Ag/Os(0001) (single adatom, B step, triangular microfacet)
functional: transition-state theory on PBEsol with r²SCAN+rVV10's prefactor
remark: the same calculation in r2SCAN+rVV10 missed its lab check on barriers
on-terrace surface-diffusion hopping rate per path at 25 °C: 2.8e+10 s⁻¹
on-terrace surface-diffusion hopping rate per path at 100 °C: 5.9e+10 s⁻¹

a single Cr adatom at a B step (with a triangular microfacet) of Ag(111)
functional: transition-state theory on RPBE with r²SCAN+rVV10's prefactor
remark: the same calculation in r2SCAN+rVV10 missed its lab check on barriers; only a scale, as the barrier is under 3 kT
on-terrace surface-diffusion hopping rate per path at 25 °C: 5.3e+11 s⁻¹
on-terrace surface-diffusion hopping rate per path at 100 °C: 6.5e+11 s⁻¹
on-terrace surface-diffusion hopping rate per path at 250 °C: 8.4e+11 s⁻¹
on-terrace surface-diffusion hopping rate per path at 400 °C: 9.6e+11 s⁻¹